First-principles data

According to PET-MAD-S 1.6 (machine-learned potential), ordered GaAs0.5Sb0.5 in Cm, monoclinic has a mean atomic volume of 26 Å³ per atom.
Measurements on AuGa2 (Fm-3m) find a band gap of 0 eV (CaF2 type, a metal, no gap). According to PBEsol+D3, AuGa2 in Fm-3m has a computed electronic band gap of 0.0 eV.
According to DFT (r2SCAN), the (001) surface of Ag2Ni3Sn2 in C2/m (5.1 Å film) has a density of states N(E) averaged over approximately E_F ± 0.2 eV of 0.863 states/eV per atom.
According to DFT-LDA, Hf4C3N in Pm-3m, cubic has a density of states N(E) averaged over approximately E_F ± 0.4 eV of 0.177 states/eV per atom, a Hill shear modulus of 211.8 GPa, a VRH-averaged elastic modulus E of 507.0 GPa, a mixing energy relative to HfC and HfN in the Fm-3m structure of -52.01 meV/atom, a polycrystalline Poisson's ratio ν (Hill average) of 0.197 and an aggregate compressional wave velocity V_P of 6.457 km/s.